Q: What does r2SCAN with half a core hole give for an O atom (neighbours Zn at 1.88 Å (which has 4 O), Zn at 1.93 Å (4 O), Zn at 2.11 Å (4 O), In at 2.13 Å (3 O); 2.5 Å from the defect) at an O vacancy (charge 0; the missing O was bonded to 2 In and 2 Zn; nearest metals In at 1.9 Å, In at 1.9 Å, Zn at 2.2 Å, Zn at 2.3 Å and Ga at 3.4 Å) in amorphous InGaZnO4 (cooled at 3 K/ps) (1 eV broadening, energy scale calibrated to ZnO's measured peak) (remark: not checked against measurements; a learned potential made the glass)?
A: The peak cross-section of the O K-edge absorption (1st of 4 peaks) is 1.03 Mb, the peak cross-section of the O K-edge absorption (2nd of 4 peaks) is 0.98 Mb, the peak cross-section of the O K-edge absorption (3rd of 4 peaks) is 0.60 Mb and the peak cross-section of the O K-edge absorption (4th of 4 peaks) is 0.54 Mb.